{"compound": "NbMo2ReS8", "system": "sheet", "method": "DFT-PBE", "ionization potential [eV]": 5.49}